{"formula": "Sc4CoAg3", "sg": "P4/mmm", "case": "+1.2% uniaxial strain along [001]", "xc": "PBEsol+DMFT", "maximum PM-phase persistent d-shell moment [Bohr magnetons]": 0.339, "largest instantaneous d-electron local moment [Bohr magnetons]": 1.461, "effective mass enhancement": 1.163}
{"formula": "C1 Nb6", "sg": "P-31m", "case": "at the lattice parameters of Zr6C", "xc": "PBEsol+DMFT", "maximum PM-phase persistent d-shell moment [Bohr magnetons]": 0.158, "largest instantaneous d-electron local moment [Bohr magnetons]": 1.771, "effective mass enhancement": 1.161}
{"formula": "CoNi2AuIn2", "sg": "P-4m2", "xc": "PBEsol+DMFT", "remark": "not the ground state", "maximum PM-phase persistent d-shell moment [Bohr magnetons]": 1.372, "largest instantaneous d-electron local moment [Bohr magnetons]": 1.750, "effective mass enhancement": 3.949}
{"formula": "Nb1 S2 Se2 Sn1", "sg": "P-3m1", "case": "+1% isotropic strain within the (0001) plane", "xc": "PBEsol+DMFT", "maximum PM-phase persistent d-shell moment [Bohr magnetons]": 0.213, "largest instantaneous d-electron local moment [Bohr magnetons]": 1.714, "effective mass enhancement": 1.163}
{"formula": "Co4 Ga2 Mn1 V1", "sg": "R-3m", "case": "100% unlike-species pairs, R-3m ordering", "xc": "PBEsol+DMFT", "maximum PM-phase persistent d-shell moment [Bohr magnetons]": 3.383, "largest instantaneous d-electron local moment [Bohr magnetons]": 3.571}
{"formula": "V2W4C3N3", "sg": "P3m1", "xc": "PBEsol+DMFT", "maximum PM-phase persistent d-shell moment [Bohr magnetons]": 0.148, "largest instantaneous d-electron local moment [Bohr magnetons]": 1.756, "effective mass enhancement": 1.099}
{"formula": "C1 Co2 Sc1", "sg": "P6222", "xc": "PBEsol+DMFT", "maximum PM-phase persistent d-shell moment [Bohr magnetons]": 0.201, "largest instantaneous d-electron local moment [Bohr magnetons]": 1.425, "effective mass enhancement": 1.399}
{"formula": "Ru1 Zr4", "sg": "R-3m", "xc": "PBEsol+DMFT", "maximum PM-phase persistent d-shell moment [Bohr magnetons]": 0.042, "largest instantaneous d-electron local moment [Bohr magnetons]": 1.501, "effective mass enhancement": 1.014}
{"formula": "Cr5 Ir1", "sg": "P4/mmm", "case": "+3% isotropic strain within the (001) plane", "xc": "PBEsol+DMFT", "maximum PM-phase persistent d-shell moment [Bohr magnetons]": 0.524, "largest instantaneous d-electron local moment [Bohr magnetons]": 2.068, "effective mass enhancement": 1.373}
{"formula": "Cd1 Cr1 I1 O6", "sg": "P312", "xc": "PBEsol+DMFT", "maximum PM-phase persistent d-shell moment [Bohr magnetons]": 2.907, "largest instantaneous d-electron local moment [Bohr magnetons]": 3.062}
{"formula": "CrPd2", "sg": "Cmcm", "xc": "PBEsol+DMFT", "remark": "not the ground state", "maximum PM-phase persistent d-shell moment [Bohr magnetons]": 4.247, "largest instantaneous d-electron local moment [Bohr magnetons]": 4.350}
{"formula": "γ-trititanium pentaoxide", "case": "[100] axis strained uniaxially by -1.2%", "xc": "PBEsol+DMFT", "maximum PM-phase persistent d-shell moment [Bohr magnetons]": 0.533, "largest instantaneous d-electron local moment [Bohr magnetons]": 1.372, "effective mass enhancement": 1.627}
{"formula": "Re4Fe2PtCo3", "sg": "P4mm", "xc": "PBEsol+DMFT", "maximum PM-phase persistent d-shell moment [Bohr magnetons]": 1.635, "largest instantaneous d-electron local moment [Bohr magnetons]": 2.209}
{"formula": "Ba1 Ge2 Mn2", "sg": "I4/mmm", "xc": "PBEsol+DMFT", "maximum PM-phase persistent d-shell moment [Bohr magnetons]": 2.484, "largest instantaneous d-electron local moment [Bohr magnetons]": 2.964}
{"formula": "Cu1 Ni2", "sg": "Immm", "xc": "PBEsol+DMFT", "maximum PM-phase persistent d-shell moment [Bohr magnetons]": 0.311, "largest instantaneous d-electron local moment [Bohr magnetons]": 1.015, "effective mass enhancement": 2.249}
{"formula": "Cr1 Hg1 O2", "sg": "R-3m", "case": "at the lattice parameters of CrZnO2", "xc": "PBEsol+DMFT", "maximum PM-phase persistent d-shell moment [Bohr magnetons]": 2.797, "largest instantaneous d-electron local moment [Bohr magnetons]": 2.973}
{"formula": "Hf1 Se3 Te1 V1", "sg": "P3m1", "case": "at the lattice parameters of HfTaSe3Te", "xc": "PBEsol+DMFT", "maximum PM-phase persistent d-shell moment [Bohr magnetons]": 1.245, "largest instantaneous d-electron local moment [Bohr magnetons]": 2.147, "effective mass enhancement": 2.271}
{"formula": "Co1 Ga1 Ni1 Ta1", "sg": "F-43m", "xc": "PBEsol+DMFT", "maximum PM-phase persistent d-shell moment [Bohr magnetons]": 0.352, "largest instantaneous d-electron local moment [Bohr magnetons]": 1.442, "effective mass enhancement": 1.403}
{"formula": "Co2 O1 S1", "sg": "Pmmn", "xc": "PBEsol+DMFT", "maximum PM-phase persistent d-shell moment [Bohr magnetons]": 0.636, "largest instantaneous d-electron local moment [Bohr magnetons]": 1.559, "effective mass enhancement": 2.274}
{"formula": "Al1 Pd3", "sg": "Fm-3m", "xc": "PBEsol+DMFT", "maximum PM-phase persistent d-shell moment [Bohr magnetons]": 0.013, "largest instantaneous d-electron local moment [Bohr magnetons]": 0.678, "effective mass enhancement": 1.031}
{"formula": "Mn1 Pt7", "sg": "I4/mmm", "xc": "PBEsol+DMFT", "maximum PM-phase persistent d-shell moment [Bohr magnetons]": 3.945, "largest instantaneous d-electron local moment [Bohr magnetons]": 4.053}
{"formula": "Ti2In3", "sg": "P4/m", "xc": "PBEsol+DMFT", "maximum PM-phase persistent d-shell moment [Bohr magnetons]": 0.273, "largest instantaneous d-electron local moment [Bohr magnetons]": 1.689, "effective mass enhancement": 1.295}
{"formula": "Fe2 Pt1", "sg": "P-3m1", "case": "pressure: 5 GPa", "xc": "PBEsol+DMFT", "maximum PM-phase persistent d-shell moment [Bohr magnetons]": 2.499, "largest instantaneous d-electron local moment [Bohr magnetons]": 2.728}
{"formula": "Li1 P2 Pd2 Sm1", "sg": "P-3m1", "xc": "PBEsol+DMFT", "maximum PM-phase persistent d-shell moment [Bohr magnetons]": 0.021, "largest instantaneous d-electron local moment [Bohr magnetons]": 0.762, "effective mass enhancement": 1.018}